[DFT-PBEsol] Co4Ni (space group Immm): density of states within about 0.2 eV of the Fermi level = 1.095 states/eV per atom, spin polarisation near the Fermi level = -72.20 %, largest spin moment on one atom = 1.683 μB
[WC] NiAg8 (space group I4/mmm): density of states within about 0.2 eV of the Fermi level = 0.338 states/eV per atom
[DFT-r2SCAN] Ti4CN3 (space group R-3m): density of states within about 0.2 eV of the Fermi level = 0.363 states/eV per atom
[r2SCAN+rVV10] A15 Mo3Sn (space group Pm-3n): density of states within about 0.2 eV of the Fermi level = 0.561 states/eV per atom
[BEEF-vdW] ZrNb (space group Fd-3m): density of states within about 0.2 eV of the Fermi level = 1.771 states/eV per atom, mean Fermi velocity = 4.002 10⁵ m/s
[DFT-r2SCAN] Rb2WOCl5 (space group I4mm), [001] axis strained uniaxially by +1.5%: density of states within about 0.2 eV of the Fermi level = 0.439 states/eV per atom, energy relative to the unstrained cell = 0.255 meV/atom, uniaxial stress, positive in tension = 0.243 GPa
[revTPSS] BaLuPd2P2 (space group P-3m1): density of states within about 0.2 eV of the Fermi level = 0.290 states/eV per atom
[MS2] HfTaCu (space group I4mm): density of states within about 0.2 eV of the Fermi level = 1.058 states/eV per atom, mean Fermi velocity = 3.260 10⁵ m/s
[DFT-HSE06] AuCu5 (space group P-62m): density of states within about 0.2 eV of the Fermi level = 0.242 states/eV per atom
[DFT-HSE06] W2RuAl (space group Cmmm): density of states within about 0.2 eV of the Fermi level = 0.569 states/eV per atom
[DFT-PBEsol] ordered GaP0.5Sb0.5 (space group P3m1), [1-100] axis strained uniaxially by +0.5%: density of states within about 0.2 eV of the Fermi level = 0.053 states/eV per atom, energy relative to the unstrained cell = 0.181 meV/atom, uniaxial stress, positive in tension = 0.475 GPa
[DFT-r2SCAN] WPt (space group Amm2): density of states within about 0.2 eV of the Fermi level = 0.532 states/eV per atom
[AM05] tantalum digermanide (space group Fddd): density of states within about 0.2 eV of the Fermi level = 0.335 states/eV per atom
[rMS-RPBEl] hexagonal tantalum diboride: density of states within about 0.2 eV of the Fermi level = 0.340 states/eV per atom, mean Fermi velocity = 8.845 10⁵ m/s
[optB88-vdW] WMo5 (space group Cmmm): density of states within about 0.2 eV of the Fermi level = 0.619 states/eV per atom
[LAK] TiV2Ru (space group F-43m): density of states within about 0.2 eV of the Fermi level = 1.249 states/eV per atom, mean Fermi velocity = 3.400 10⁵ m/s